Relaxed structures from a DFT study of P substituting for Al at the coincidence interface of Al-terminated θ-CuAl2(001) with N-terminated WC-type TaN(0001)

They can include metastable forms and reference structures, such as a clean host or a free molecule. Learned potentials proposed many of the starting structures, and made any amorphous part.

A slab (Al70Cu35N60Ta45), relaxed in r2SCAN with the first 48 atoms held:
210
Lattice="6.0007 6.0007 0 -12.0015 6.0007 0 0 0 35.67" pbc="T T F"
Ta 0.441 1.294 13.439
Ta 2.414 3.296 13.401
Ta -6.003 5.741 13.444
Ta -8.792 6.501 13.379
Ta -3.972 7.672 13.428
Ta -4.737 10.483 13.443
Ta -2.379 2.1 13.466
Ta -5.167 2.895 13.484
Ta -0.363 4.107 13.478
Ta -3.17 4.881 13.535
Ta 4.445 5.267 13.467
Ta 1.62 6.073 13.479
Ta -1.151 6.881 13.515
Ta -6.811 8.509 13.485
Ta -2.006 9.705 13.464
N 0.851 2.896 14.829
N -1.916 3.66 14.823
N -4.884 4.519 14.79
N -7.643 5.353 14.808
N 0.045 5.705 14.819
N -10.351 6.089 14.806
N -2.757 6.54 14.824
N -5.588 7.357 14.766
N 2.057 7.645 14.844
N -8.462 8.091 14.787
N -3.585 9.213 14.848
N -1.157 0.886 14.882
N 2.834 4.846 14.869
N -6.291 10.122 14.871
N -0.752 8.518 15.038
Al -6.489 4.3 15.822
Al -5.239 8.851 15.843
Al -0.708 2.571 15.868
Al 3.184 6.413 15.864
Al -8.789 6.513 15.942
Al -2.411 8.03 15.896
Al -5.866 11.696 15.854
Al 2.431 3.262 15.98
Cu -4.394 6.072 15.993
Al 0.871 7.958 16.275
Cu -2.256 4.601 16.615
Al 0.235 5.35 16.665
Al -6.303 6.619 17.544
Al -4.516 4.263 17.617
Cu -1.063 0.654 17.703
Cu -2.762 2.56 17.84
Cu -3.429 9.233 17.809
Cu -8.434 8.206 17.868
N -1.25 0.968 6.515
N 0.751 2.969 6.51
N -2.046 3.766 6.535
N -4.841 4.563 6.535
N 2.753 4.971 6.513
N -7.643 5.363 6.508
N -0.045 5.766 6.534
N -10.449 6.167 6.499
N -2.842 6.563 6.536
N -5.645 7.365 6.512
N 1.955 7.767 6.533
N -8.447 8.169 6.498
N -0.841 8.562 6.533
N -3.644 9.365 6.512
N -6.45 10.17 6.506
Ta 0.403 1.316 7.564
Ta -2.394 2.114 7.592
Ta -5.192 2.912 7.6
Ta 2.405 3.318 7.561
Ta -0.393 4.114 7.589
Ta -3.191 4.912 7.605
Ta 4.405 5.317 7.573
Ta -5.994 5.714 7.578
Ta 1.607 6.115 7.591
Ta -8.796 6.516 7.553
Ta -1.191 6.912 7.603
Ta -3.994 7.715 7.578
Ta -6.795 8.516 7.566
Ta -1.993 9.714 7.578
Ta -4.796 10.516 7.564
N -1.177 0.894 9.141
N 0.822 2.896 9.135
N 2.827 4.899 9.139
N -7.568 5.285 9.136
N -10.377 6.09 9.124
N -5.571 7.291 9.14
N -8.372 8.095 9.124
N -3.567 9.287 9.14
N -6.373 10.092 9.133
N -1.975 3.694 9.162
N -4.768 4.488 9.163
N 0.027 5.695 9.161
N -2.766 6.486 9.165
N 2.027 7.694 9.161
N -0.768 8.487 9.162
Ta 0.423 1.292 10.541
Ta 2.426 3.294 10.534
Ta -8.775 6.49 10.525
Ta -6.774 8.494 10.546
Ta -4.773 10.489 10.542
Ta -2.374 2.093 10.57
Ta -5.172 2.892 10.581
Ta -0.375 4.094 10.568
Ta -3.172 4.889 10.588
Ta 4.429 5.293 10.554
Ta -5.972 5.692 10.555
Ta 1.628 6.094 10.569
Ta -1.17 6.891 10.585
Ta -3.97 7.686 10.554
Ta -1.968 9.687 10.557
N -1.175 0.89 11.993
N 0.82 2.891 11.978
N -1.981 3.698 12.025
N -4.779 4.498 12.026
N 2.835 4.899 11.991
N -7.58 5.294 11.98
N 0.025 5.701 12.018
N -10.387 6.095 11.968
N -2.764 6.479 12.026
N -5.591 7.309 11.982
N 2.022 7.7 12.018
N -8.379 8.102 11.964
N -0.774 8.499 12.023
N -3.571 9.291 11.986
N -6.373 10.095 11.997
Cu -10.687 7.287 17.725
Cu 2.169 6.398 18.085
Cu -0.388 3.387 18.173
Cu -6.946 3.859 18.21
Cu -3.784 6.67 18.244
Cu -6.054 9.098 18.196
Al -8.796 5.529 18.509
Al 3.883 4.617 18.895
Al -2.329 4.728 19.231
Al -1.676 7.622 19.194
Al -5.498 11.442 19.345
Al 0.304 5.647 19.534
Al 1.741 2.973 19.596
Al -4.403 2.505 19.718
Al -1.5 1.478 19.806
Al -5.575 5.417 19.809
Al -7.294 7.435 19.898
Al -4.343 8.58 19.92
Cu -0.528 3.57 20.642
Cu 2.44 6.342 20.607
Cu -9.575 6.636 20.55
Cu -6.537 3.316 20.669
Cu -3.492 6.385 20.713
Cu -6.47 9.546 20.707
Al 0.427 1.469 21.824
Al -7.593 5.398 21.78
Al 4.466 5.482 21.816
Al -2.639 2.517 21.941
Al -1.487 5.531 21.937
Al -2.54 8.425 21.947
Al -4.415 10.444 21.895
Al -4.501 4.325 21.983
Al 1.479 4.479 21.98
Al -5.612 7.35 22.022
Al 0.436 7.365 21.98
Al -8.631 8.624 21.97
Cu -0.541 3.483 23.043
Cu -6.564 3.376 23.131
Cu -3.554 6.412 23.132
Cu -9.563 6.461 23.093
Cu 2.465 6.459 23.151
Cu -6.507 9.472 23.186
Al -5.756 11.675 23.949
Al -7.552 7.421 24.138
Al -1.607 1.577 24.181
Al -2.635 4.339 24.195
Al -8.531 4.379 24.195
Al -5.65 5.383 24.207
Al 1.524 2.552 24.269
Al 3.422 4.455 24.306
Al 0.469 5.474 24.324
Al -4.419 8.489 24.256
Al -4.606 2.411 24.408
Al -1.578 7.337 24.412
Cu -0.414 3.455 25.489
Cu -6.666 3.358 25.636
Al -9.674 6.276 25.622
Cu -3.802 6.455 25.579
Al -6.351 9.679 25.738
Al 2.617 6.559 26.028
Cu -2.542 2.842 26.302
Al -0.541 0.536 26.369
Cu 1.76 4.338 26.362
Al -6.299 6.782 26.363
Cu 0.14 6.932 26.379
Cu -8.421 8.474 26.371
Al -1.806 5.312 26.511
Al -4.62 4.315 26.641
Cu 1.229 2.041 26.838
Cu -4.508 8.57 26.899
Cu -2.175 7.749 27.023
Al -2.557 10.246 27.026
Al 3.995 4.735 27.68
Cu -4.249 2.161 27.914
Al -0.318 3.624 28.046
Al -5.138 10.637 28.059
Al -4.012 6.483 28.195
Al -8.908 6.655 28.218
Al -0.47 8.936 28.309
Al 1.5 5.778 28.535
Al -6.716 8.407 28.462
Al -2.118 1.369 28.638
Al -6.514 5.552 28.749
Al -2.901 4.028 28.79
Al 2.277 3.14 28.888
Al -1.152 6.278 28.907
Al 0.453 1.064 29.045

A slab (Al69Cu35N60PTa45), relaxed in r2SCAN with the first 48 atoms held:
210
Lattice="6.0007 6.0007 0 -12.0015 6.0007 0 0 0 35.67" pbc="T T F"
Ta 0.441 1.294 13.439
Ta 2.414 3.296 13.401
Ta -6.003 5.741 13.444
Ta -8.792 6.501 13.379
Ta -3.972 7.672 13.428
Ta -4.737 10.483 13.443
Ta -2.379 2.1 13.466
Ta -5.167 2.895 13.484
Ta -0.363 4.107 13.478
Ta -3.17 4.881 13.535
Ta 4.445 5.267 13.467
Ta 1.62 6.073 13.479
Ta -1.151 6.881 13.515
Ta -6.811 8.509 13.485
Ta -2.006 9.705 13.464
N 0.851 2.896 14.829
N -1.916 3.66 14.823
N -4.884 4.519 14.79
N -7.643 5.353 14.808
N 0.045 5.705 14.819
N -10.351 6.089 14.806
N -2.757 6.54 14.824
N -5.588 7.357 14.766
N 2.057 7.645 14.844
N -8.462 8.091 14.787
N -3.585 9.213 14.848
N -1.157 0.886 14.882
N 2.834 4.846 14.869
N -6.291 10.122 14.871
N -0.752 8.518 15.038
Al -6.489 4.3 15.822
Al -5.239 8.851 15.843
Al -0.708 2.571 15.868
Al 3.184 6.413 15.864
Al -8.789 6.513 15.942
Al -2.411 8.03 15.896
Al -5.866 11.696 15.854
Al 2.431 3.262 15.98
Cu -4.394 6.072 15.993
Al 0.871 7.958 16.275
Cu -2.256 4.601 16.615
Al 0.235 5.35 16.665
Al -6.303 6.619 17.544
Al -4.516 4.263 17.617
Cu -1.063 0.654 17.703
Cu -2.762 2.56 17.84
Cu -3.429 9.233 17.809
Cu -8.434 8.206 17.868
N -1.25 0.968 6.515
N 0.751 2.969 6.51
N -2.046 3.766 6.535
N -4.841 4.563 6.535
N 2.753 4.971 6.513
N -7.643 5.362 6.508
N -0.045 5.766 6.534
N -10.449 6.167 6.499
N -2.842 6.562 6.536
N -5.645 7.365 6.513
N 1.956 7.767 6.533
N -8.447 8.169 6.498
N -0.841 8.562 6.533
N -3.644 9.365 6.512
N -6.45 10.17 6.506
Ta 0.403 1.315 7.565
Ta -2.394 2.114 7.592
Ta -5.192 2.912 7.6
Ta 2.405 3.318 7.561
Ta -0.393 4.114 7.59
Ta -3.191 4.912 7.605
Ta 4.405 5.317 7.573
Ta -5.994 5.714 7.578
Ta 1.607 6.115 7.591
Ta -8.796 6.516 7.553
Ta -1.191 6.912 7.603
Ta -3.994 7.715 7.579
Ta -6.795 8.516 7.566
Ta -1.992 9.714 7.578
Ta -4.796 10.516 7.564
N -1.177 0.893 9.141
N 0.822 2.896 9.135
N 2.827 4.899 9.14
N -7.568 5.285 9.136
N -10.377 6.09 9.124
N -5.57 7.291 9.14
N -8.372 8.095 9.125
N -3.567 9.287 9.14
N -6.373 10.092 9.134
N -1.975 3.694 9.162
N -4.768 4.488 9.163
N 0.028 5.695 9.162
N -2.765 6.486 9.165
N 2.027 7.694 9.161
N -0.768 8.487 9.162
Ta 0.423 1.292 10.542
Ta 2.426 3.294 10.535
Ta -8.775 6.49 10.525
Ta -6.774 8.494 10.547
Ta -4.773 10.489 10.542
Ta -2.374 2.093 10.571
Ta -5.172 2.892 10.581
Ta -0.375 4.093 10.568
Ta -3.172 4.889 10.588
Ta 4.429 5.293 10.555
Ta -5.972 5.692 10.555
Ta 1.628 6.094 10.569
Ta -1.17 6.891 10.585
Ta -3.97 7.686 10.554
Ta -1.968 9.687 10.557
N -1.175 0.89 11.994
N 0.82 2.891 11.978
N -1.98 3.698 12.025
N -4.778 4.498 12.026
N 2.835 4.899 11.992
N -7.58 5.293 11.98
N 0.025 5.701 12.019
N -10.387 6.095 11.968
N -2.764 6.479 12.026
N -5.59 7.309 11.982
N 2.022 7.699 12.018
N -8.379 8.103 11.964
N -0.774 8.499 12.023
N -3.571 9.29 11.986
N -6.373 10.095 11.997
Cu -10.685 7.269 17.695
Cu 2.166 6.399 18.079
Cu -0.376 3.381 18.162
Cu -6.941 3.865 18.213
Cu -6.061 9.096 18.206
Cu -3.803 6.676 18.26
Al -8.81 5.532 18.529
Al 3.868 4.599 18.928
Al -2.33 4.734 19.227
Al -1.689 7.641 19.199
Al -5.499 11.433 19.365
Al 0.307 5.634 19.507
Al 1.749 2.884 19.619
Al -4.425 2.524 19.701
Al -1.482 1.488 19.803
Al -5.577 5.431 19.817
Al -7.324 7.44 19.916
Al -4.358 8.589 19.938
Cu -0.515 3.568 20.62
Cu 2.433 6.352 20.583
Cu -9.576 6.576 20.633
Cu -6.543 3.334 20.682
Cu -3.494 6.393 20.733
Cu -6.481 9.531 20.744
Al -7.6 5.417 21.821
Al 4.499 5.507 21.79
Al 0.446 1.451 21.874
Al -2.649 2.541 21.904
Al 1.49 4.438 21.934
Al -1.489 5.527 21.911
Al -4.512 4.349 22.003
Al 0.403 7.393 21.961
Al -2.556 8.466 21.96
Al -4.466 10.465 21.97
Al -5.646 7.357 22.055
Al -8.616 8.503 22.06
Cu -0.542 3.481 23.024
Cu -6.566 3.442 23.14
Cu -3.549 6.438 23.145
Cu 2.418 6.478 23.103
Cu -9.57 6.469 23.273
Cu -6.55 9.473 23.269
Al 3.326 4.435 24.036
Al -1.607 1.561 24.104
Al -5.764 11.662 24.102
Al -8.56 4.399 24.187
Al -2.623 4.364 24.159
Al 0.346 5.497 24.201
Al -4.61 2.456 24.324
Al 1.458 2.531 24.309
Al -5.601 5.48 24.268
Al -4.534 8.476 24.258
Al -1.588 7.464 24.366
Al -7.518 7.418 24.45
Cu -0.502 3.439 25.529
Cu -6.599 3.466 25.639
Cu -3.633 6.515 25.602
Al -9.757 6.144 25.881
Al 2.591 6.372 25.863
Al -6.731 9.854 25.879
Cu -2.847 2.756 26.071
Cu 2.807 4.033 26.378
Al -0.635 0.95 26.482
Al -3.231 9.242 26.506
Al -6.942 5.763 26.578
Cu -5.467 7.928 26.643
Al -1.936 5.071 26.695
Cu 0.445 5.471 26.675
Cu 1.337 2.206 26.808
Al -4.548 4.407 26.888
Cu -1.51 7.514 26.926
Cu -8.172 7.774 27.14
Cu 0.993 7.901 27.137
Al -3.618 6.763 28.104
Al -6.876 3.542 28.22
Al -0.253 3.451 28.176
Al 4.312 5.138 28.157
Al -5.269 9.971 28.278
Al -2.601 1.791 28.354
Al -8.962 5.417 28.458
Al 2.41 3.163 28.812
Al 1.777 5.722 28.767
Al -0.802 6.237 28.904
Al -6.144 7.447 28.995
Al -2.625 4.336 29.336
Al -5.119 5.007 29.564
P -8.374 7.37 29.716

A slab (Al70Cu35N60Ta45), relaxed in r2SCAN with the first 48 atoms held:
210
Lattice="6.0007 6.0007 0 -12.0015 6.0007 0 0 0 35.67" pbc="T T F"
Ta 0.441 1.294 13.439
Ta 2.414 3.296 13.401
Ta -6.003 5.741 13.444
Ta -8.792 6.501 13.379
Ta -3.972 7.672 13.428
Ta -4.737 10.483 13.443
Ta -2.379 2.1 13.466
Ta -5.167 2.895 13.484
Ta -0.363 4.107 13.478
Ta -3.17 4.881 13.535
Ta 4.445 5.267 13.467
Ta 1.62 6.073 13.479
Ta -1.151 6.881 13.515
Ta -6.811 8.509 13.485
Ta -2.006 9.705 13.464
N 0.851 2.896 14.829
N -1.916 3.66 14.823
N -4.884 4.519 14.79
N -7.643 5.353 14.808
N 0.045 5.705 14.819
N -10.351 6.089 14.806
N -2.757 6.54 14.824
N -5.588 7.357 14.766
N 2.057 7.645 14.844
N -8.462 8.091 14.787
N -3.585 9.213 14.848
N -1.157 0.886 14.882
N 2.834 4.846 14.869
N -6.291 10.122 14.871
N -0.752 8.518 15.038
Al -6.489 4.3 15.822
Al -5.239 8.851 15.843
Al -0.708 2.571 15.868
Al 3.184 6.413 15.864
Al -8.789 6.513 15.942
Al -2.411 8.03 15.896
Al -5.866 11.696 15.854
Al 2.431 3.262 15.98
Cu -4.394 6.072 15.993
Al 0.871 7.958 16.275
Cu -2.256 4.601 16.615
Al 0.235 5.35 16.665
Al -6.303 6.619 17.544
Al -4.516 4.263 17.617
Cu -1.063 0.654 17.703
Cu -2.762 2.56 17.84
Cu -3.429 9.233 17.809
Cu -8.434 8.206 17.868
N -1.25 0.968 6.515
N 0.751 2.969 6.51
N -2.046 3.766 6.535
N -4.841 4.563 6.535
N 2.753 4.971 6.513
N -7.643 5.363 6.508
N -0.045 5.766 6.534
N -10.449 6.167 6.499
N -2.842 6.563 6.536
N -5.645 7.365 6.512
N 1.956 7.767 6.533
N -8.447 8.169 6.498
N -0.841 8.562 6.533
N -3.644 9.365 6.512
N -6.45 10.17 6.506
Ta 0.403 1.316 7.564
Ta -2.394 2.114 7.592
Ta -5.192 2.912 7.6
Ta 2.405 3.318 7.561
Ta -0.393 4.114 7.589
Ta -3.191 4.912 7.605
Ta 4.405 5.317 7.573
Ta -5.994 5.714 7.578
Ta 1.607 6.115 7.591
Ta -8.796 6.516 7.553
Ta -1.191 6.912 7.602
Ta -3.994 7.715 7.578
Ta -6.795 8.516 7.566
Ta -1.992 9.714 7.578
Ta -4.796 10.516 7.564
N -1.177 0.893 9.141
N 0.822 2.896 9.135
N 2.827 4.899 9.139
N -7.568 5.285 9.136
N -10.377 6.09 9.124
N -5.571 7.291 9.14
N -8.372 8.095 9.124
N -3.567 9.287 9.14
N -6.373 10.092 9.134
N -1.975 3.694 9.162
N -4.768 4.488 9.163
N 0.028 5.695 9.161
N -2.766 6.486 9.165
N 2.027 7.694 9.161
N -0.768 8.487 9.162
Ta 0.423 1.292 10.541
Ta 2.426 3.294 10.534
Ta -8.775 6.49 10.525
Ta -6.774 8.494 10.546
Ta -4.773 10.489 10.542
Ta -2.374 2.093 10.57
Ta -5.172 2.892 10.581
Ta -0.375 4.093 10.568
Ta -3.172 4.889 10.588
Ta 4.429 5.293 10.554
Ta -5.972 5.692 10.555
Ta 1.628 6.094 10.569
Ta -1.17 6.891 10.585
Ta -3.97 7.686 10.554
Ta -1.968 9.687 10.557
N -1.175 0.89 11.993
N 0.82 2.891 11.978
N -1.98 3.698 12.025
N -4.779 4.498 12.026
N 2.835 4.899 11.992
N -7.58 5.293 11.98
N 0.025 5.701 12.019
N -10.387 6.095 11.968
N -2.763 6.479 12.026
N -5.59 7.309 11.982
N 2.022 7.7 12.018
N -8.379 8.103 11.964
N -0.774 8.499 12.023
N -3.571 9.29 11.986
N -6.373 10.095 11.997
Cu -10.684 7.273 17.719
Cu 2.15 6.403 18.076
Cu -0.385 3.38 18.17
Cu -6.934 3.867 18.218
Cu -3.794 6.679 18.249
Cu -6.066 9.097 18.195
Al -8.798 5.526 18.529
Al 3.864 4.607 18.894
Al -2.341 4.724 19.226
Al -1.689 7.647 19.216
Al -5.501 11.422 19.338
Al 0.288 5.633 19.515
Al 1.733 2.909 19.624
Al -4.434 2.526 19.697
Al -1.486 1.476 19.808
Al -5.577 5.435 19.815
Al -7.329 7.439 19.914
Al -4.368 8.589 19.927
Cu -0.538 3.562 20.636
Cu 2.418 6.346 20.577
Cu -9.598 6.583 20.606
Cu -6.541 3.35 20.684
Cu -3.494 6.393 20.715
Cu -6.499 9.54 20.713
Al -7.618 5.428 21.806
Al 4.468 5.495 21.782
Al 0.417 1.446 21.883
Al -2.67 2.551 21.898
Al 1.466 4.436 21.944
Al -1.496 5.516 21.913
Al -2.556 8.472 21.934
Al -4.486 10.448 21.945
Al -4.521 4.369 22.021
Al -5.646 7.354 22.034
Al 0.394 7.389 21.951
Al -8.65 8.51 22.046
Cu -0.555 3.468 23.049
Cu -6.559 3.444 23.136
Cu -3.547 6.448 23.116
Cu 2.399 6.457 23.092
Cu -9.616 6.427 23.223
Cu -6.568 9.448 23.22
Al -1.66 1.565 24.084
Al 3.323 4.409 24.072
Al -5.84 11.622 24.065
Al -8.562 4.384 24.162
Al -2.624 4.372 24.197
Al 0.357 5.452 24.215
Al -4.603 2.443 24.341
Al -5.599 5.479 24.339
Al -7.57 7.352 24.315
Al -1.564 7.44 24.318
Al -4.528 8.489 24.251
Al 1.469 2.462 24.382
Cu -6.637 3.427 25.625
Cu -0.508 3.406 25.572
Cu -3.581 6.512 25.553
Al -9.938 5.937 25.898
Al 2.539 6.349 25.863
Al -6.698 9.716 25.892
Cu -2.824 2.709 26.153
Cu -5.8 7.395 26.236
Al -0.766 0.871 26.376
Cu 2.611 4.004 26.399
Al -3.14 9.238 26.502
Cu 0.355 5.493 26.677
Cu -8.281 7.796 26.726
Al -4.661 4.478 26.79
Al -2.036 5.025 26.775
Al -7.319 5.507 26.787
Cu 1.266 2.022 26.917
Cu -1.513 7.417 26.878
Cu 0.984 7.906 27.046
Al -3.798 6.992 28.029
Al -0.32 3.48 28.198
Al 4.358 4.989 28.193
Al -5.049 10.139 28.168
Al -0.732 9.262 28.308
Al -2.647 1.742 28.518
Al -9.212 6.223 28.604
Al 1.754 5.548 28.708
Al -6.623 7.974 28.666
Al 2.624 2.957 28.831
Al 0.155 0.877 28.904
Al -0.892 6.178 28.962
Al -3.134 4.393 29.217
Al -5.713 5.511 29.24

A slab (Al69Cu35N60PTa45), relaxed in r2SCAN with the first 48 atoms held:
210
Lattice="6.0007 6.0007 0 -12.0015 6.0007 0 0 0 35.67" pbc="T T F"
Ta 0.441 1.294 13.439
Ta 2.414 3.296 13.401
Ta -6.003 5.741 13.444
Ta -8.792 6.501 13.379
Ta -3.972 7.672 13.428
Ta -4.737 10.483 13.443
Ta -2.379 2.1 13.466
Ta -5.167 2.895 13.484
Ta -0.363 4.107 13.478
Ta -3.17 4.881 13.535
Ta 4.445 5.267 13.467
Ta 1.62 6.073 13.479
Ta -1.151 6.881 13.515
Ta -6.811 8.509 13.485
Ta -2.006 9.705 13.464
N 0.851 2.896 14.829
N -1.916 3.66 14.823
N -4.884 4.519 14.79
N -7.643 5.353 14.808
N 0.045 5.705 14.819
N -10.351 6.089 14.806
N -2.757 6.54 14.824
N -5.588 7.357 14.766
N 2.057 7.645 14.844
N -8.462 8.091 14.787
N -3.585 9.213 14.848
N -1.157 0.886 14.882
N 2.834 4.846 14.869
N -6.291 10.122 14.871
N -0.752 8.518 15.038
Al -6.489 4.3 15.822
Al -5.239 8.851 15.843
Al -0.708 2.571 15.868
Al 3.184 6.413 15.864
Al -8.789 6.513 15.942
Al -2.411 8.03 15.896
Al -5.866 11.696 15.854
Al 2.431 3.262 15.98
Cu -4.394 6.072 15.993
Al 0.871 7.958 16.275
Cu -2.256 4.601 16.615
Al 0.235 5.35 16.665
Al -6.303 6.619 17.544
Al -4.516 4.263 17.617
Cu -1.063 0.654 17.703
Cu -2.762 2.56 17.84
Cu -3.429 9.233 17.809
Cu -8.434 8.206 17.868
N -1.25 0.968 6.515
N 0.751 2.969 6.51
N -2.046 3.766 6.535
N -4.841 4.563 6.535
N 2.753 4.971 6.513
N -7.643 5.362 6.508
N -0.045 5.766 6.534
N -10.449 6.167 6.499
N -2.842 6.562 6.536
N -5.645 7.365 6.513
N 1.955 7.767 6.534
N -8.447 8.169 6.498
N -0.841 8.562 6.533
N -3.644 9.365 6.512
N -6.45 10.17 6.506
Ta 0.403 1.315 7.564
Ta -2.394 2.114 7.592
Ta -5.192 2.912 7.6
Ta 2.405 3.318 7.561
Ta -0.393 4.114 7.589
Ta -3.191 4.912 7.605
Ta 4.405 5.317 7.573
Ta -5.994 5.714 7.578
Ta 1.607 6.115 7.591
Ta -8.796 6.516 7.553
Ta -1.191 6.912 7.603
Ta -3.994 7.715 7.579
Ta -6.795 8.516 7.566
Ta -1.992 9.714 7.578
Ta -4.796 10.515 7.564
N -1.177 0.893 9.141
N 0.822 2.896 9.135
N 2.827 4.899 9.14
N -7.568 5.285 9.136
N -10.377 6.09 9.124
N -5.571 7.291 9.14
N -8.372 8.095 9.125
N -3.567 9.287 9.14
N -6.373 10.092 9.134
N -1.975 3.694 9.162
N -4.768 4.488 9.164
N 0.027 5.695 9.161
N -2.766 6.486 9.165
N 2.027 7.694 9.161
N -0.768 8.487 9.162
Ta 0.423 1.292 10.542
Ta 2.426 3.294 10.535
Ta -8.775 6.49 10.525
Ta -6.774 8.494 10.547
Ta -4.773 10.489 10.542
Ta -2.374 2.093 10.571
Ta -5.172 2.892 10.581
Ta -0.375 4.094 10.568
Ta -3.172 4.889 10.588
Ta 4.429 5.293 10.554
Ta -5.972 5.692 10.555
Ta 1.628 6.094 10.569
Ta -1.17 6.891 10.585
Ta -3.97 7.686 10.554
Ta -1.968 9.687 10.557
N -1.175 0.89 11.993
N 0.82 2.891 11.978
N -1.981 3.698 12.025
N -4.779 4.498 12.026
N 2.835 4.899 11.992
N -7.58 5.293 11.98
N 0.025 5.701 12.018
N -10.387 6.095 11.968
N -2.763 6.479 12.026
N -5.59 7.309 11.982
N 2.022 7.699 12.018
N -8.379 8.103 11.964
N -0.774 8.499 12.023
N -3.571 9.29 11.986
N -6.373 10.095 11.996
Cu -10.68 7.288 17.752
Cu 2.161 6.396 18.098
Cu -0.381 3.388 18.179
Cu -6.94 3.865 18.192
Cu -3.789 6.67 18.23
Cu -6.074 9.104 18.184
Al -8.783 5.523 18.509
Al 3.877 4.614 18.892
Al -2.325 4.722 19.22
Al -1.685 7.628 19.172
Al -5.491 11.411 19.304
Al 0.287 5.635 19.545
Al 1.736 2.976 19.633
Al -4.35 2.513 19.737
Al -1.502 1.478 19.817
Al -5.569 5.433 19.797
Al -7.308 7.45 19.896
Al -4.383 8.56 19.903
Cu -9.596 6.626 20.535
Cu -6.511 3.314 20.606
Cu 2.428 6.308 20.623
Cu -0.529 3.554 20.671
Cu -3.484 6.379 20.695
Cu -6.495 9.551 20.704
Al -7.614 5.411 21.737
Al 4.502 5.499 21.829
Al 0.422 1.463 21.886
Al -1.505 5.485 21.938
Al 0.404 7.357 21.949
Al -2.558 8.462 21.866
Al -4.471 10.469 21.874
Al -2.632 2.527 21.973
Al -4.472 4.34 21.971
Al 1.464 4.427 22.024
Al -5.637 7.352 22.012
Al -8.617 8.555 22.017
Cu -6.572 3.435 23.016
Cu -0.547 3.478 23.126
Cu -3.54 6.416 23.105
Cu -9.574 6.46 23.095
Cu 2.409 6.442 23.152
Cu -6.519 9.458 23.21
Al -8.616 4.417 24.083
Al 3.409 4.408 24.111
Al -5.69 11.606 24.096
Al -1.609 1.531 24.155
Al -5.614 5.471 24.17
Al -1.562 7.409 24.188
Al -4.514 8.427 24.226
Al -4.532 2.461 24.299
Al 1.504 2.458 24.324
Al -7.565 7.371 24.284
Al -2.554 4.392 24.356
Al 0.354 5.464 24.354
Cu -6.645 3.341 25.436
Cu -3.487 6.453 25.592
Cu -0.471 3.386 25.672
Al 2.555 6.285 25.9
Al -6.498 9.62 25.912
Al -10.003 5.74 26.192
Cu -5.721 7.222 26.246
Cu -2.745 2.646 26.346
Al -3.024 9.12 26.335
Al -0.642 0.796 26.396
Cu 2.924 3.932 26.433
Al -4.653 4.42 26.434
Al -7.322 5.38 26.503
Cu -1.42 7.251 26.727
Cu -8.178 7.625 26.716
Cu 1.415 2.049 26.761
Cu 0.949 7.879 26.837
Cu 0.358 5.428 26.903
Al -2.087 4.963 27.36
Al -3.748 7.251 28.03
Al -0.723 9.194 28.099
Al 0.012 3.359 28.291
Al 4.731 4.764 28.286
Al -4.584 10.011 28.329
Al 2.107 5.302 28.598
Al -6.492 8.062 28.563
Al -2.06 1.376 28.673
Al -3.987 3.196 28.742
Al -8.578 6.026 28.836
Al -11.299 6.695 28.777
Al -9.194 8.723 28.793
Al -5.746 5.533 28.919
P -3.353 5.394 29.539
